Calculated properties

Formula & Case & Theory & Remark & Result \\
\hline
aqueous-phase Si–Cl scission of Si(OH)$_3$-Cl by HF & microsolvated by 3 additional H2O, c(etchant) = 1 mol/L, direct path without an adduct & DLPNO-CCSD(T)/CBS//B3LYP-D4 plus ωB97M-V/SMD solvation & this method missed its lab check & ΔG‡(25 °C, largest rise from reactants or any earlier minimum) 54.1 kJ/mol; log10 of the reaction rate per bond in 1/s from the Eyring equation at 25 °C with 1 M etchant 3.3 \\
aqueous cleavage of the Si-Si bond of Si(AsH2)(SiH3)(OH)-SiH3 (a cluster model of silicon with arsenic) by water & alternative associative route rather than the lowest found, in neat water with 3 additional explicit waters & LC-ωPBE-D3(BJ)/SMD//B3LYP-D4 & this method missed its lab check & ΔG‡(25 °C, largest rise from reactants or any earlier minimum) 121.4 kJ/mol \\
H$_3$PO$_4$-facilitated splitting of the Si–N linkage of Si(NHSiH$_3$)$_3$-NH$_2$ (a molecular model of silicon nitride) by water in aqueous media & 3 added explicit waters, c(etchant) = 1 mol/L, associative path instead of the lowest path located & PBE0-D3(BJ)/SMD//B3LYP-D4 & this method missed its lab check; ωB97M-V's Si-N barriers are far below those from measured etch rates & ΔG‡(25 °C, largest rise from reactants or any earlier minimum) 62.7 kJ/mol \\
the aqueous cleavage of the Si-N bond of Si(NH2)2(OH)-NHSiH3 (a cluster model of silicon nitride) by water & 3 further explicit waters, in pure water, associative path & PBE0-D3(BJ)/SMD//B3LYP-D4 & this method missed its lab check; ωB97M-V's Si-N barriers are far below those from measured etch rates & ΔG‡(25 °C, largest rise from reactants or any earlier minimum) 59.3 kJ/mol; base-10 logarithm of the per-bond Eyring rate (s⁻¹) in neat water at 25 °C 2.4 \\
the aqueous cleavage of the Si-F bond of Si(OH)2F-F by water (helped by HF) & 3 further explicit waters, etchant at 1 mol/L, associative path & r²SCAN-D4/SMD//B3LYP-D4 & this method missed its lab check & ΔG‡(25 °C, largest rise from reactants or any earlier minimum) 50.2 kJ/mol; log10 of the reaction rate per bond in 1/s from the Eyring equation at 25 °C with 1 M etchant 4.0 \\
aqueous-phase oxidation of SiH(SiH$_3$)F-SiH$_3$ (a model cluster for silicon) by HO$_2$⁻ at the Si-Si bond & 1 M etchant, +3 explicit H2O, multi-step oxidation & PBE0-D3(BJ)/SMD//B3LYP-D4 & this method missed its lab check; rough, as its top isn't a saddle & effective activation Gibbs energy at 25 °C (maximum rise above the lowest preceding minimum, reactants and off-path minima included) 36.9 kJ/mol; log10 of the reaction rate per bond in 1/s from the Eyring equation at 25 °C with 1 M etchant 6.3 \\
H$_3$O⁺-promoted hydrolysis of the Si–N bond of the Si3N4 model cluster Si(NH$_2$)$_3$-NHSiH$_3$ in water & with 3 extra explicit solvent waters and 1 molar etchant, a second alternative (associative) to the lowest-lying pathway found & ωB97M-V/C-PCM//B3LYP-D4 & this method missed its lab check; ωB97M-V's Si-N barriers are far below those from measured etch rates & ΔG‡(25 °C, largest rise from reactants or any earlier minimum) 78.0 kJ/mol \\
Ge–N bond cleavage in Ge(OH)$_3$-NH$_2$ (a cluster model of an oxidized germanium nitride surface) by OH⁻ in aqueous solution & explicit solvation by 3 further H2O, 1 mol dm⁻³ etchant, by an associative mechanism & ωB97M-V/SMD//B3LYP-D4 & this method missed its lab check & ΔG‡(25 °C, largest rise from reactants or any earlier minimum) 28.5 kJ/mol; log10 of the reaction rate per bond in 1/s from the Eyring equation at 25 °C with 1 M etchant 7.8; log k$_2$ (Eyring, per bond, k$_2$ in M⁻¹ s⁻¹, 25 °C, infinite dilution) 7.9 \\
wet-etch step in which aqueous HF$_2$⁻ and NH$_4$⁺ together break the Si-O bond of the SiO$_2$ model Si(OH)F$_2$-OSiH$_3$ & 1 M pre-complexed etchant, +3 explicit H2O, associative route, alternative to the lowest route found & LC-ωPBE-D3(BJ)/SMD//B3LYP-D4 & this method missed its lab check & ΔG‡(25 °C, largest rise from reactants or any earlier minimum) 43.5 kJ/mol \\
breaking of the silicon-silicon bond in Si(SiH$_3$)$_2$(OH)-SiH$_3$ (a molecular model of silicon) by the F⁻ ion in water & explicit solvation by 3 further H2O, 1 mol dm⁻³ etchant, by an associative mechanism & DLPNO-CCSD(T)/CBS//B3LYP-D4 plus ωB97M-V/SMD solvation & this method missed its lab check & ΔG‡(25 °C, largest rise from reactants or any earlier minimum) 74.4 kJ/mol; log10 of the reaction rate per bond in 1/s from the Eyring equation at 25 °C with 1 M etchant -0.2 \\
Si–O bond cleavage in Si(OH)$_3$-OH by F⁻ in aqueous solution & explicit solvation by 3 further H2O, 1 mol dm⁻³ etchant, by an associative mechanism & r²SCAN-D4/SMD//B3LYP-D4 & this method missed its lab check & ΔG‡(25 °C, largest rise from reactants or any earlier minimum) 61.9 kJ/mol; log10 of the reaction rate per bond in 1/s from the Eyring equation at 25 °C with 1 M etchant 1.9 \\
aqueous cleavage of the B-N bond of B(OH)2-NHBH2 (a cluster model of boron nitride) by HF & explicit solvation by 3 further H2O, 1 mol dm⁻³ etchant, by an associative mechanism & r²SCAN-D4/SMD//B3LYP-D4 & this method missed its lab check & ΔG‡(25 °C, largest rise from reactants or any earlier minimum) 57.2 kJ/mol; log10 of the reaction rate per bond in 1/s from the Eyring equation at 25 °C with 1 M etchant 2.8 \\